Task: estimate the SG4 result for Ga4AsP2Bi (P-42m).
Answer: ΔEf -0.14 eV/atom

Q: What does HSE06+D3(BJ) give for a neutral Ga vacancy (site 1 of 4) in Ga₄Al₄Se₇S (P3m1, no. 156) (48 atoms/cell)?
A: The theoretical widest DOS gap near the Fermi level EF is 1.005 eV and the theoretical electronic gap between occupied and empty levels is 0.000 eV.

Q: What does r2SCAN meta-GGA give for Ta substituting for W (site 1 of 2) in Sr3WO6 (R-3) (1 in 4)?
A: The cell length a is 9.878 angstrom, the unit-cell edge length c is 11.54 angstrom, the average distance from the impurity site to the 6 nearest atoms is 2.002 angstrom and the volume change per atom is 0.878 %.

Task: estimate the SOGGA result for the magnesium tantalum selenide MgTa₂Se₄ (Pnnm, no. 58).
Answer: aggregate shear-wave velocity VS 2.438 km/s and Debye temperature derived from elastic moduli 297.7 K

Q: What does r2SCAN meta-GGA give for a substitutional Bi impurity at the Cd site in Cd₂MnSbO₆ (C2/m, no. 12) (substituted fraction x = 1/8) (remark: not the ground state)?
A: The cell length a is 9.630 angstrom, the length of lattice vector b is 5.475 angstrom, the unit-cell edge length c is 5.353 angstrom, the average distance from the impurity site to the 5 nearest atoms is 2.374 angstrom and the volume change per atom is 1.949 %.

Q: What does PET-OMAD-S (machine-learned potential) give for Mg₂Pb₃S₃Se₂ (R3m, no. 160)?
A: The lowest q = 0 optical phonon frequency ν_opt (minus sign if imaginary) is 34.97 cm^-1.

Task: estimate the r2SCAN meta-GGA result for a substitutional Pt impurity at the Cu site (site 4 of 4) in Ag₃Cu₂ intermetallic (P4mm, no. 99) (substituted fraction x = 1/16).
Answer: cell length a 2.888 angstrom, unit-cell edge length c 18.07 angstrom, average distance from the impurity site to the 8 nearest atoms 2.568 angstrom and volume change per atom 0.703 %

Task: estimate the vdW-DF3-opt2 result for a (10-10) slab of Zr₃In intermetallic (P6₃/mmc, no. 194) (film 10.8 angstroms in thickness).
Answer: theoretical band gap Eg 0.00 eV